Computed values

compound	space group	system	functional	result
Rb3YF6	I4/m, No. 87	-	HSE	calculated min. direct gap 8.26 eV
RbZn4TlSb4	C2, No. 5	treated as non-magnetic	r²SCAN	calculated E_gap 0.00 eV
BaFeCuAs2	P21/c, No. 14	-	r²SCAN	crystal density 6.29 g/cm^3; cohesive energy 3.96 eV/atom; N(EF) 0.08 per eV per atom
chalcopyrite CuBS2	-	-	r²SCAN	magnetic moment per atom 0.00 μB/atom
(PF3)(NH3)	Cm, No. 8	-	r2SCAN+D4	volume per atom 12.6 A^3/atom
Ba8Ni2Cd7	I4/mmm, No. 139	-	r²SCAN	formation energy from the elements -0.20 eV/atom
YAlCrS4	I-4, No. 82	-	r2SCAN+rVV10	volume per atom 20.7 A^3/atom
Li3SbS4 (lithium tetrathioantimonate)	P-43m, No. 215	-	HSE	volume per atom 29.1 A^3/atom